Computed values

* amorphous InGaZnO4 of low density (5.53 g/cm³), O atom (bonded to 1 In, 1 Ga and 1 Zn; 2.80 Å from the defect) at interstitial H (charge -1; as H on metal; nearest metals In at 1.9 Å, In at 2.0 Å, Zn at 2.2 Å, Ga at 3.2 Å and Zn at 3.3 Å): HSE06 on r²SCAN geometries (remark: such values missed their lab check; a learned potential made the glass; usually not the lowest form at this charge) ¹⁷O QCC (C_Q) 4.41 MHz